| compound | space group | case | method | remark | result |
|---|---|---|---|---|---|
| monoclinic HfO2 | P21/c | vacancy of Hf next to a vacancy of O, charge -3, spin 1/2, on the O site with 3 Hf at a mean 2.08 Å, about C1 symmetry, nucleus: O with 4 Hf at 2.10 to 2.27 Å, 2.1 Å from the atom with the most spin | DFT-HSE06 | the sign means little, as η is near 1 | ¹⁷O quadrupolar coupling constant CQ -0.85 MHz; asymmetry of the EFG tensor 0.94 |
| TiC | Fm-3m, #225 | Mn diffusing interstitially | optB86b-vdW on r²SCAN geometries | - | μ(Mn) in the lowest-energy state 0.85 μ_B |
| Si(110) slab with H atoms on the remaining surface sites | - | band of the wag of SiH2 bonded to Cl and Si (one mode per cell) at the reacting site after the step SiH2Cl2(g) → SiH2Cl* + Cl* (at two bonded surface atoms (bare Si and bare Si)), 1.3 nm² cell | rev-vdW-DF2 | the product may have lower forms | harmonic frequency 780 cm^-1 |
| Mg-Si co-doped wurtzite GaN with 16.7% Mg and 16.7% Si on the cation sites | - | (0001) film at -2% biaxial strain, one quasi-random Ga32Mg8Si8N48 cell | r²SCAN+rVV10 | - | crystal density 5.327 g/cm³; effective polar phonon frequency (⊥ c) 596 cm^-1; effective polar phonon frequency along c 561 cm^-1 |
| fcc Rh(111) / ≈15 Å melt-quenched a-TiN / fcc Rh(111) | - | the lowest in energy of 3 small samples, listed from the bottom up, close-packed rows parallel, the two leads aligned | r²SCAN + Landauer transport | this method missed its lab check on sharp joins of pure metals; a learned potential made the glass; the film is partly ordered; it has moments that may be an artifact | RA 6.47 fΩ m²; mean electron reflectance 93.5 %; Landauer G/A 0.1444 ×10¹⁵ S/m² |
| low-density a-InGaZnO4 model with ρ = 4.75 g·cm⁻³ | - | H atom (neighbours Ga at 1.71 Å (which has 4 O), In at 2.03 Å (5 O), In at 2.40 Å (5 O); nearest O at 2.49 and 2.50 Å) at interstitial H (charge -1; as H on metal; nearest metals Ga at 1.7 Å, In at 2.0 Å, In at 2.4 Å, In at 3.2 Å and Ga at 3.4 Å) | DFT-r2SCAN | such values missed their lab check, which had only other elements; a learned potential made the glass; usually not the lowest form at this charge | ²H quadrupole coupling C_Q (eQV_zz/h) 0.045 MHz; asymmetry ηQ of the quadrupole coupling tensor 0.65 |
| Pb2ZrTiO6 | R3m | interstitial W | r²SCAN with HSE06 band edges | a lower state may be missing; spin-orbit coupling matters here, and is left out; less sure for a partly filled d or f shell; an unsure finite-size correction; the host's gap is unsure | ε(6+/4+) − Ev 2.17 eV; Ec − ε(6+/4+) 1.71 eV |
| distorted cubic TaN(100), bare, with adsorbed N2 | - | coverage 0.65 per nm², intact | rev-vdW-DF2 | the same calculation in r2SCAN+rVV10 missed its lab check; the thin slab distorts; the surface is metastable, as it has a lower form | adsorbate binding energy Eb (more negative = stronger binding) -0.52 eV |